DFT results

## Cs2TaBr6 (space group Fm-3m), neutral O interstitial, 36-atom cell, from the pure elements
DFT (LDA) results
remark: doubtful: it includes the strain energy of another functional's geometry
energy of formation: -3.18 eV

## Ni<sub>4</sub>AlGe (space group Pmc2<sub>1</sub>), neutral Ge vacancy, 24-atom cell, chemical potentials of the pure elements
SevenNet-0 (machine-learned potential) results
energy of formation: 2.18 eV

## Hf5Pt3 (space group I4/mcm), neutral Hf vacancy (4-fold site), 32-atom cell, Hf-rich
DFT (r2SCAN) results
energy of formation: 1.51 eV

## WTi2C2Si (space group P3m1), neutral Si-on-W antisite (3-fold site), 48-atom cell, from the pure elements
hybrid DFT (HSE06) results
remark: doubtful: it includes the strain energy of another functional's geometry
energy of formation: 1.61 eV

## ordered SrZr<sub>0.5</sub>Ti<sub>0.5</sub>O<sub>3</sub> (space group C2/m), neutral Zr vacancy, 40-atom cell, chemical potentials of the pure elements
vdW-DF-cx results
remark: doubtful: it includes the strain energy of another functional's geometry
energy of formation: 16.00 eV

## ordered W<sub>0.25</sub>Mo<sub>0.75</sub>C (space group Pmn2<sub>1</sub>), neutral C vacancy (next to 4 Mo and 2 W), 32-atom cell, chemical potentials of the pure elements
DFT (PBEsol) results
energy of formation: 2.59 eV

## ordered NbAs<sub>0.25</sub>P<sub>0.75</sub> (space group Pc), neutral P vacancy (site 2 of 3), 32-atom cell, chemical potentials of the pure elements
DFT (r2SCAN) results
energy of formation: 4.56 eV

## H<sub>4</sub>CoO<sub>2</sub>Br<sub>2</sub> (space group C2/m), neutral Co-on-Br antisite, 27-atom cell, chemical potentials of the pure elements
DFT (r2SCAN) results
remark: doubtful: it includes the strain energy of another functional's geometry
energy of formation: 5.73 eV

## NbMo<sub>3</sub>As<sub>6</sub> (space group Cm), neutral B interstitial defect, 30-atom cell, chemical potentials of the pure elements
DFT (r2SCAN) results
energy of formation: 0.53 eV

## TiCoNi<sub>2</sub>Si<sub>2</sub> (space group P2<sub>1</sub>/m), neutral Ti-on-Si antisite (7-fold site), 24-atom cell, chemical potentials of the pure elements
AM05 results
remark: doubtful: it includes the strain energy of another functional's geometry
energy of formation: 1.45 eV

## Sc<sub>3</sub>MnAl<sub>3</sub>Si<sub>2</sub> (space group P31m), neutral Sc vacancy, 27-atom cell, chemical potentials of the pure elements
r²SCAN+rVV10 results
remark: not the ground state
energy of formation: 3.07 eV

## GaAsS3Se (space group P1), neutral Se antisite on the S site (Se_S) (site 2 of 3), 36-atom host supercell, chemical potentials taken from the elemental phases
MACE-MPA-0 (machine-learned potential) results
energy of formation: 0.07 eV